Calculated properties

Crystal & Space group & Functional & Film's extinction coefficient k at 365 nm & Film's refractive index n at 365 nm \\
\hline
C11b molybdenum digermanide & - & r2SCAN, with independent particles & 3.62 & 3.58 \\
Ir$_2$ThSi$_2$ & P4/nmm & r2SCAN, with independent particles & 2.34 & 2.76 \\
double perovskite RuTbSr$_2$O$_6$ & - & r2SCAN with the gap of HSE06, with independent particles & 0.53 & 2.39 \\
Sc$_7$Ge$_2$Te$_2$ & Imm2 & r2SCAN+rVV10, with independent particles & 1.87 & 2.39 \\
Sc$_2$SbP & P6$_3$/mmc & r2SCAN, with independent particles & 2.34 & 2.40 \\
CaAg & Cmcm & r2SCAN, with independent particles & 1.78 & 0.60 \\
Hf$_3$Sc$_2$N$_4$ & P$\bar{3}$m1 & r2SCAN, with independent particles & 1.03 & 2.29 \\
BaAu9Zn3 & C2/m & r2SCAN, with independent particles & 2.09 & 1.48 \\
beta-VO(SO4) & Pnma & r2SCAN+rVV10 with the gap of HSE06, with independent particles & 0.00 & 1.94 \\
Pd$_4$As & P$\bar{4}$2$_1$c & r2SCAN, with independent particles & 2.29 & 2.09 \\
Ti$_4$LiN$_5$ & C2/m & r2SCAN, with independent particles & 1.42 & 2.89 \\
Y3Ni2Zn9 & Immm & r2SCAN+rVV10, with independent particles & 2.28 & 1.73 \\
AlCo$_4$Fe & P3m1 & r2SCAN, with independent particles & 3.02 & 2.18 \\
InTl$_2$ & Cmmm & r2SCAN, with independent particles & 3.14 & 0.80 \\
Sc$_4$SiTe$_3$ & R$\bar{3}$m & r2SCAN, with independent particles & 1.52 & 2.75 \\
GaNbO$_4$ (gallium niobate) & C2/m & r2SCAN with the gap of HSE06, with independent particles & 0.00 & 2.13 \\
Re$_3$N & P$\bar{6}$m2 & r2SCAN+rVV10, with independent particles & 2.67 & 4.40 \\
rutile vanadium dioxide & P4$_2$/mnm & r2SCAN, with independent particles & 1.02 & 3.00 \\
Ag4CdIn & F-43m & r2SCAN, with independent particles & 2.52 & 0.76 \\
Cu$_3$SiS$_4$ & Pmn2$_1$ & r2SCAN, with independent particles & 0.21 & 3.17 \\
AuHf & P4/nmm & r2SCAN, with independent particles & 3.09 & 2.39 \\
In$_5$Pt$_2$Sc$_4$ & P2/m & r2SCAN, with independent particles & 2.63 & 2.52 \\
Sc2SbTe & P63/mmc & r2SCAN, with independent particles & 1.79 & 2.84 \\
V$_3$Sr$_3$Sb$_2$O$_{14}$ & P$\bar{1}$ & r2SCAN with the gap of HSE06, with independent particles & 0.16 & 2.34 \\